Simulation summary

When the reaction Al(Me-amd)Cl* → AlCl* + Me-amd* on Al-terminated NiAl(100) (Me-amd: N,N'-dimethylacetamidinate) is calculated with optB88-vdW//rev-vdW-DF2 (remark: the same calculation in rev-vdW-DF2 missed its lab check), the energy barrier for the surface reaction from the adsorbed initial state is 0.72 eV. We ran PBE0-D3(BJ)/SMD//B3LYP-D4 on the GeH(OH)2-GeH3/H2O etch reaction (germanium cluster model, Ge-Ge bond breaking, NH3-assisted, aqueous) (3 additional explicit water molecules, 1 M etchant, associative mechanism) (remark: this method missed its lab check; in ωB97M-V/SMD it lies below a neighboring minimum, so is no barrier from that side) and found that its Gibbs free energy difference ΔG at 25 °C of transition state 1 (Ge-O formation accompanied by H transfer) with respect to the sum of the isolated reactants is 53.6 kJ mol⁻¹. We ran DFT (r2SCAN) on an O atom (bonded to 3 In; 3.96 Å from the defect) at interstitial H (charge +1; as a hydroxyl; nearest metals In at 2.6 Å, In at 2.6 Å, In at 2.6 Å, In at 2.8 Å and In at 3.4 Å) in non-crystalline In-Zn oxide of metal composition In:Zn = 5:1 (remark: such values missed their lab check; a learned potential made the glass) and found that its oxygen-17 quadrupolar coupling C_Q is 5.36 MHz and its electric field gradient asymmetry parameter is 0.31. When a Zn atom (bonded to 4 O; 3.39 Å from the defect) at interstitial H (charge -1; as H on metal; nearest metals Ga at 1.5 Å, Ga at 2.7 Å, Ga at 2.8 Å, Ga at 3.2 Å and Zn at 3.3 Å) in amorphous InGaZnO4 with a low mass density of 5.53 g cm⁻³ is calculated with DFT (r2SCAN) (remark: not checked against measurements; a learned potential made the glass; usually not the lowest form at this charge; includes a lasting rearrangement of the glass; without the cell's charged background, about 0.2 eV higher per unit of positive charge; with the core hole its sign may differ), the Zn 1s binding energy shift without final-state effects, relative to the Zn average in the defect-free film is -0.33 eV and the change in the atom's initial-state Zn 1s binding energy on introducing the defect is -0.36 eV. When Ir on Al's site in wurtzite AlN (P63mc) (charge +1, spin 1/2, about C1 symmetry, nucleus: Ir with 4 N at 1.97 to 2.06 Å, part of the defect and with the most spin) is calculated with hybrid DFT (HSE06) (remark: transition-metal guests' couplings missed their lab check; much of the isotropic part may be the PAW potential's error; the PAW potential made test molecules' isotropic parts too large; the orbital term is left out, and may be large; the isotropic part lacks core polarization; in a test radical the isotropic part was over 25% off the all-electron value), the smallest-magnitude principal value of the ¹⁹³Ir hyperfine tensor is -10.2 MHz, the ¹⁹³Ir A-tensor principal component (middle by magnitude) is -62.5 MHz and the principal value of A(¹⁹³Ir) with the largest magnitude is -105 MHz. We ran optB86b-vdW on r²SCAN geometries on vacancy-assisted osmium migration in niobium trialuminide (I4/mmm) (occupying the Al lattice site, associated with a missing Al atom) (remark: not checked against measurements; activation energies built on it missed their lab check) and found that its in-plane migration barrier, (001) plane is 1.21 eV, its upper limit on the migration energy for diffusion in all three dimensions is 1.53 eV and its E_saddle,max (solute hops) − E_min (solute–vacancy pair) is 1.21 eV. When the recoil ejection of AlF from the surface of initially clean Al(110) with 8.9 F atoms added per nm² (kick along the outward normal to the group AlF as a whole, which has 4 Al-F and 1 Al-Al bonds to the surface and whose Al lies 1.43 Å below the highest atom, 0.90 nm² cell at 0 K) is calculated with r²SCAN+rVV10 on r²SCAN geometries (remark: the same calculation in r2SCAN missed its lab check on differences between elements' cohesive energies), the single-point removal energy of neutral AlF with no geometry optimization is 8.53 eV. We ran hybrid DFT (HSE06) on Y_Ge in alpha-quartz germanium dioxide (charge +1, spin 1, about C1 symmetry, nucleus: O with 1 Ge at 1.71 Å and 1 Y at 2.07 Å, 2.78 Å from the atom with the most spin) (remark: a lower, rearranged state exists; the ground state is unsure) and found that its ¹⁷O principal hyperfine coupling constant (smallest in magnitude) is -6.09 MHz, its intermediate-magnitude principal value of the ¹⁷O hyperfine tensor is -6.41 MHz, its largest-magnitude principal value of the ¹⁷O hyperfine tensor is -15.6 MHz and its core spin-polarisation contribution to A_iso(¹⁷O) is 2.40 MHz.